[PBE0] ordered Hg0.2Zn0.8Se0.2S0.6Te0.2 [Pm]: calculated band gap = 0.5 eV
[HSE06 hybrid DFT] zirconium tantalum carbide ZrTaC2 [P4/nmm], (100) surface, 4.8-Å-thick slab: calculated band gap = 0.0 eV
[GW (G0W0 from PBE)] ordered InAlTe2.5S0.5 [Cm]: calculated band gap = 1.0 eV
[PBEsol+DMFT] ordered ScCoGe0.5Si0.5 [P4mm]: calculated band gap = 0.0 eV
[PBEsol+DMFT] MoTlOCl4 [C2]: calculated band gap = 0.5 eV
[DFT-LDA] VP2S6 [R3], sheet, 2 layers: calculated band gap = 0.0 eV
[HSE06 hybrid DFT] ScZrRuAg [P4mm], (110) surface, 4.5 Å film: calculated band gap = 0.0 eV
[DFT (PBEsol)] La-Pd-Ga compound LaPd2Ga [R-3m], (10-10) surface, 7.6-Å-thick slab: calculated band gap = 0.0 eV
[PBEsol+DMFT] IrCo [R-3m], (10-11) surface, 4.5 Å film: calculated band gap = 0.0 eV
[BEEF-vdW] ordered Hf0.6Ti0.4S2 [C2/m], two-dimensional structure, 1-layer-thick film: calculated band gap = 0.6 eV
[r2SCAN meta-GGA] TiRh3 [Pm-3m], (111) surface, 13.2 Å film: calculated band gap = 0.0 eV; vs experiment: bulk TiRh3 (Pm-3m): band gap = 0 eV (a metal, no gap)
[DFT (PBEsol)] Ca2Mg2Cu [R-3m], (11-20) surface, 5.2 Å film: calculated band gap = 0.0 eV
[HSE06 hybrid DFT] ordered Sc3Sn0.5Ge0.5S2 [C2/m]: calculated band gap = 0.0 eV
[r²SCAN+SOC] gold oxide AuO [I41/a]: calculated band gap = 0.5 eV
[B1WC] ZnPb2SnSe2S2 [P21/m]: calculated band gap = 1.0 eV
[r²SCAN+rVV10] CrTe3Se8 [P-3m1]: calculated band gap = 0.0 eV